Simulation summary

crystal; space group; case; method; remark; result
AlN(0001), with three F for every four top Al atoms; -; "C atom (in C2H5Zn; bonded to 3 H and C) of reacted ZnEt2 (split into C2H5Zn (on F) and C2H5 (on Al)), coverage 1.00 per nm²"; r2SCAN ΔSCF on r2SCAN+rVV10 geometries; "its lab check passed, but had no case like this; the slab has an unscreened polarization field; the slab's own field lowers the top's lines by roughly 0.55 eV against the substrate's; other products may be lower"; core-level C 1s binding energy (from the vacuum level of the adsorbate-free surface, calibrated to one measured line) 289.41 eV
ferroelectric o-phase (Pca21) Hf0.5Zr0.5O2 (001) layer between two grounded V-terminated VN (111) contacts; -; 8 cation planes thick, ordered alloy, rock-salt VN strained to fit the film, abrupt single-domain model, polarization counted from cubic fluorite, polarized from bottom to top, with one O moved from the film's outermost layer into the electrode at the bottom interface, one per 79 Å², neutral cell; spin-polarized r2SCAN+rVV10 on geometries relaxed without spin; "the same calculation in r2SCAN+rVV10 missed its lab check; an electrode reconstructed; the defect may be spread over several sites"; energy to move that O into the electrode 0.80 eV
hydroxylated α-Al2O3(0001) with 15.3 bridging OH per nm²; -; reaction O-H* + SiMe(OMe)3 → O-SiMe(OMe)2* + MeOH (first ligand exchange), computational cell spanning 1.37 nm^2; r2SCAN+rVV10; -; length of the new Si-O bond in the product 1.61 Å
low-cristobalite SiO2(101) (single-silanol coverage: 4.9 nm⁻²); -; band of the antisymmetric deformation of CH3 bonded to O (6 modes per cell) at the reacting site before the step O-Hf(OMe)3* → O-HfH(OMe)2* + H2C=O (earlier: Hf(OMe)4 monomer binds at O-H and loses OMe as MeOH), slab model with a cell area of 1.6 nm²; r2SCAN+rVV10; such values missed their lab check in r2SCAN+rVV10; "harmonic wavenumber of the band's lowest mode 1485 cm-1; harmonic wavenumber of the band's highest mode 1490 cm-1"
B on Si's site with added H near the interface of pseudomorphic Si0.75Ge0.25 on Si(001); -; at a depth of 3.4 Å in the Si0.75Ge0.25 from interface 1; HISS; "one site in one model; a metastable level in HSE06; the passivant doesn't stay bonded at the defect; its rebonding leaves an atom further out short of a bond; the same calculation in HSE06 missed its lab check"; transition level above valence band of Si0.75Ge0.25 (-1/-2) 0.63 eV
conversion of adsorbed HCHO to adsorbed CH2 plus adsorbed oxygen on Rh(111) covered beforehand by 1.3 hfac per nm²; -; 1.57 nm² cell, hfac: hexafluoroacetylacetonate; rev-vdW-DF2; "this method missed its lab check on clean surfaces' barriers; any barrier to entering the layer is left out"; energy of the transition state relative to the gas-phase reactant -0.10 eV
holmium-doped Hf0.5Zr0.5O2, monoclinic P21/c polymorph, 12.5% cation-site substitution, 3.12% of O sites vacant as compensation; -; σ = 0, single SQS configuration, Hf14Zr14Ho4O62; r2SCAN+rVV10; -; "density 7.978 g/cm³; effective polar phonon frequency 337 cm-1"
amorphous InGaO_x (In/Ga = 1/1); -; "O atom (bonded to 2 In and 1 Ga; 3.54 Å from the defect) at interstitial H (charge +1; as a hydroxyl; nearest metals Ga at 2.4 Å, Ga at 2.5 Å, Ga at 2.5 Å, Ga at 2.6 Å and In at 3.2 Å)"; DFT (r2SCAN); "not checked against measurements; a learned potential made the glass; without the cell's charged background, about 0.2 eV higher per unit of positive charge; with the core hole its sign may differ"; "initial-state O 1s binding-energy shift (relative to its element's mean in the defect-free film) -0.12 eV; initial-state O 1s binding-energy shift (relative to the same atom without the defect) 0.14 eV"
aqueous cleavage of the Si-N bond of Si(OSi(OH)3)(OH)2-NHSiH3 (a cluster model of nitride with silica on it) by H2F3⁻; -; 1 M etchant, 3 more waters treated explicitly, associative channel; r2SCAN-D4/SMD//B3LYP-D4; "this method missed its lab check; ωB97M-V's Si-N barriers are far below those from measured etch rates"; "Gibbs energy barrier at 25 °C (largest rise from the reactants or any minimum reached first) 24.7 kJ/mol; log10 of the Eyring rate per bond in s⁻¹ (25 °C, 1 mol/L of etchant) 8.5"
ZrO2:Y (Pca2₁, 12.5% cation-site substitution, 3.12% of O sites vacant for charge balance); -; epitaxially strained to the (001) plane of the polar phase at 0% biaxial strain, in its own lowest-energy orientation, single Zr28Y4O62 SQS; DFT (LDA); not checked against measurements; "shortest edge of the pseudocubic cell 5.056 Å; middle edge of the pseudocubic cell 5.102 Å; longest edge of the pseudocubic cell 5.220 Å"
monoclinic HfO2; P21/c; S on O's site next to interstitial Cu, charge +1, on the O site with 3 Hf at 2.04 to 2.14 Å; DFT (r2SCAN); -; "Bader charge of Hf (one atom 2.3 Å from the defect's centre) 2.53 e; Bader charge of Hf (one atom 2.4 Å from the defect's centre) 2.53 e; Bader charge of O (one atom 2.4 Å from the defect's centre) -1.29 e; Bader charge of Hf (one atom 2.5 Å from the defect's centre) 2.59 e; Bader charge of O (one atom 2.6 Å from the defect's centre) -1.30 e; Bader charge of O (mean over 2 atoms 2.7 Å from the defect's centre) -1.35 e"
a-InGaZnO4 (cooling rate 270 K/ps); -; "O vacancy with one H 3.7 Å away (charge 0; as H on metal; the missing O was bonded to 2 In and 1 Ga; the metals nearest to the vacant site are In at 2.0 Å, Zn at 2.2 Å, Zn at 2.6 Å, Zn at 2.7 Å and Ga at 2.9 Å)"; LAK on r2SCAN geometries; "not checked against measurements; a learned potential made the glass; it may ionize in a larger cell"; "standard deviation of the whole ESR pattern from In, Ga and H hyperfine splittings 634.1 mT; standard deviation of the whole ESR pattern from In, Ga and H hyperfine splittings (without the nucleus that adds most) 12.4 mT; participation ratio of the spin (as a share of a cell of about 170 atoms) 0.030"
oxidative attack of ClO⁻ on the Si–Si bond of the Si(SiH3)(OH)2–SiH3 cluster model of Si in water; -; single-step oxidation in 1 M etchant, 3 extra water molecules treated explicitly; ωB97M-V/SMD//B3LYP-D4; "this method missed its lab check; only the oxidant's O transfer was searched, and its Cl transfer may be much faster"; "gas-phase electronic part of the Gibbs energy barrier at 25 °C -85.0 kJ/mol; continuum solvation part of the Gibbs energy barrier at 25 °C 53.1 kJ/mol; zero-point part of the Gibbs energy barrier at 25 °C 12.9 kJ/mol; thermal enthalpy part of the Gibbs energy barrier at 25 °C -2.8 kJ/mol; entropic (-TΔS) part of the Gibbs energy barrier at 25 °C 61.4 kJ/mol"
Si(110):H (1 H per top Si); -; "etch step (*Si)(*SiH)SiI2 → the surface without it + SiI2(g) (SiI2 leaving; once the site has reacted with 1 HI), lateral cell size: 1.25 nm²"; r2SCAN+rVV10; -; "Si-Si distance at the transition state (a bond that the reaction breaks, shorter of two) 2.54 Å; Si-Si distance at the transition state (a bond that the reaction breaks, longer of two) 4.06 Å; lower bound on the transition state's imaginary frequency 240 cm-1"
the reaction Ti(N(CH3)2)2(NH2)(Cp)* → Ti(HN(CH3)2)(N(CH3)2)Cp(NH)* on N/Ti-terminated TiN(100); -; -; rev-vdW-DF2; "this method missed its lab check; further bonds break past the saddle"; activation barrier from the adsorbed reactant 1.54 eV
bixbyite Y2O3; -; aluminum–fluorine defect pair (Al_Y–F_O), charge -1, C1 symmetry, local vibrational mode: the 2nd highest of 2; DFT (r2SCAN); "its lab check passed, but had no case like this; the structure may be metastable in r2SCAN; may lie within the host's longitudinal optical band"; isotope shift of the harmonic wavenumber (¹⁸O in place of ¹⁶O at an O 1.82 Å from the defect's Al) -16.4 cm-1
first transition state in the aqueous cleavage of the Si-C bond of SiF3-CH2SiH3 (a cluster model of SiC or SiCO) by two HF; -; "3 further explicit waters, etchant at 1 mol/L, its parts already together, associative path; at this point: Si-F forms and H transfer"; B3LYP-D4/C-PCM; -; "Si-C distance (bond to the leaving group) 1.830 Å; magnitude of the imaginary frequency 138 cm-1; Si-F distance (forming bond) 2.338 Å; angle between the forming bond and the bond to the leaving group 83 degrees"
Cl on O's site in amorphous In-Zn oxide (In:Zn = 1:5); -; mean over sites; HSE06 (relaxed in HSE06); "a learned potential made the glass; not checked against measurements; the sites that gave a value needn't be typical"; "reaction energy of filling the O vacancy (negative if favourable) (from ½Cl2, charge 0 when empty and +1 when filled, Fermi level at the conduction band minimum) -2.24 eV; reaction energy of filling the O vacancy (negative if favourable) (from ½Cl2, charge +2 when empty and +1 when filled, Fermi level at the conduction band minimum) -2.07 eV"
amorphous InZnO_x (In/Zn = 1/3); -; "O atom (bonded to 1 In and 3 Zn; 3.80 Å from the defect) at an O vacancy holding one H (charge +1; as H on metal; the missing O was bonded to 3 In and 1 Zn; nearest metals In at 2.0 Å, In at 2.3 Å, Zn at 2.6 Å, In at 2.7 Å and In at 3.6 Å)"; LAK on r2SCAN geometries; "such values missed their lab check; a learned potential made the glass"; quadrupole coupling C_Q of ¹⁷O 3.47 MHz
amorphous phase of In-Ga-Zn-O with 5:1:6 cation stoichiometry; -; "O atom (bonded to 1 In, 1 Ga and 2 Zn; 3.09 Å from the defect) at an O vacancy (charge +2; the missing O was bonded to 4 Zn; nearest metals Zn at 2.0 Å, Zn at 2.1 Å, Zn at 2.1 Å, Zn at 2.3 Å and Ga at 3.3 Å)"; DFT (r2SCAN); "such values missed their lab check; a learned potential made the glass; the sign means little, as η is near 1"; "quadrupole coupling C_Q of ¹⁷O -2.31 MHz; field-gradient asymmetry η 0.90"
near-interface oxygen interstitial in a-Al2O3/bixbyite-In2O3(001); -; 0.0 Å into the amorphous Al2O3 from interface 2, bonded to 1 Al + 1 In + 1 O at charge +2, bonded to 4 In at charge -2; TASK; "one site in one model; a metastable level in HSE06; the defect moves or rebonds away from this site; its depth differs with its charge; the same calculation in HSE06 missed its lab check"; "transition level above valence band of bixbyite In2O3 (0/-1) 1.97 eV; transition level above valence band of bixbyite In2O3 (-1/-2) 1.70 eV"
Ge; -; substitutional iron (Fe_Ge), at the measured lattice, charge -2, spin 2, about D2d symmetry, nucleus: Ge with 4 Ge at 2.44 to 2.45 Å, 6.18 Å from the atom with the most spin, mean of 8 alike; r2SCAN on HSE06 geometries; the isotropic part lacks core polarization; "isotropic ⁷³Ge hyperfine coupling a -2.80 MHz; axial ⁷³Ge hyperfine coupling b (A∥ = a + 2b) -0.18 MHz"
cubic diamond (C); -; beryllium–vacancy pair (Be_C–V_C), most stable configuration of each charge state; hybrid DFT (HSE06); -; "relaxation volume (charge 0) 0.2 Å³; slope of the formation energy with tensile biaxial strain in the (001) plane (charge 0) -9 meV/%; slope of the formation energy with tensile strain under uniaxial stress along [110] (charge 0, minimum over orientations) -91 meV/%; slope of the formation energy with tensile strain under uniaxial stress along [110] (charge 0, maximum over orientations) 82 meV/%"
β-Si3N4(0001) with 6.0 OH and 6.0 NH per nm², after adsorbing 1.3 HCl per nm²; -; removal of one surface atom as NH3(g), 1.50 nm² cell; HSE06//r2SCAN+rVV10; "not checked against measurements; a rebuilt layer, which a real surface needn't reach; an upper bound; the starting surface has a lower form"; removal energy (at the easiest site found, with any ligands taken from the surface) 3.41 eV
near-interface C_O with added F in a-SiO2/a-InGaZnO4 (model 2); -; 6.6 angstroms inside the InGaZnO4 (amorphous) from interface 1; hybrid DFT (HSE06); "one site in one model; includes a wider rearrangement of the stack; an unsure charge correction; not checked against measurements"; "binding energy (positive if bound) relative to interstitial F 7.0 Å into the amorphous InGaZnO4 (Fermi level at the VBM of amorphous InGaZnO4) 0.44 eV; binding energy (positive if bound) relative to interstitial F 7.0 Å into the amorphous InGaZnO4 (Fermi level at mid-gap of amorphous InGaZnO4) 0.44 eV"
amorphous phase of In-Ga-Zn-O with 1:4:1 cation stoichiometry; -; "O atom (bonded to 3 Ga; 3.82 Å from the defect) at an O vacancy (charge 0; the missing O was bonded to 1 In and 2 Ga; nearest metals Ga at 1.3 Å, In at 1.9 Å, Ga at 2.0 Å, Zn at 3.3 Å and Ga at 3.4 Å)"; LAK on r2SCAN geometries; "such values missed their lab check; a learned potential made the glass"; quadrupole coupling C_Q of ¹⁷O 4.42 MHz
bare cubic TaN(100), distorted; -; "surface Ta atom (bonded to 5 N, and to S of the adsorbate; 0.6 Å below the adsorbate-free surface's top heavy atom) beside intact adsorbed BuSH, coverage 0.65 per nm²"; RPBE ΔSCF on r2SCAN+rVV10 geometries; "its lab check passed, but had no case like this; the thin slab distorts; the surface is metastable, as it has a lower form; the slab is probably too thin, so it may be 0.4 eV off"; core-level Ta 4f7/2 binding-energy shift (relative to the substrate's own line) -0.22 eV
amorphous phase of In-Ga-Zn-O with 5:1:3 cation stoichiometry; -; "Zn atom (bonded to 5 O; 3.35 Å from the defect) at an O vacancy (charge 0; the missing O was bonded to 1 In, 1 Ga and 1 Zn; nearest metals Ga at 1.4 Å, Zn at 1.6 Å, In at 2.1 Å, Zn at 3.3 Å and Zn at 3.4 Å)"; LAK on r2SCAN geometries; "such values missed their lab check; a learned potential made the glass"; quadrupole coupling C_Q of ⁶⁷Zn 13.8 MHz
4H-SiC; P63mc; calcium substitutional on silicon (Ca_Si), polytype 4H, defect charge 0, total spin 1, occupying the quasicubic silicon lattice site, point group close to Cs; r2SCAN on HSE06 geometries; -; "net spin on all the C atoms 1.81 electrons; net spin on all the Ca atoms 0.14 electrons; net spin on all the Si atoms 0.04 electrons"
ZnO; -; nitrogen–sulfur defect pair (N_O–S_O), charge -1, C1 symmetry, local vibrational mode: the highest of 4; PBEsol at r2SCAN's lattice; its lab check passed, but had no case like this; harmonic wavenumber 651 cm-1
H2O2 on the unpassivated (111) face of bixbyite-phase In2O3; -; coverage 0.56 per nm², reacted: split into O2H (on In) and H (on O), 1 O-H bond opened; HSE06-D3//r2SCAN+rVV10; other products may be lower; reactive adsorption energy from the gas (negative if exothermic) -2.01 eV
monoclinic ZrO2; P21/c; Ge on Zr's site next to Ta on Zr's site, charge 0, spin 1/2, about C1 symmetry, nucleus: O with 3 Zr at 2.10 to 2.22 Å, 2.42 Å from the atom with the most spin; hybrid DFT (HSE06); this charge is never the stable one; net p spin on the atom (in its PAW sphere) 0.042 electrons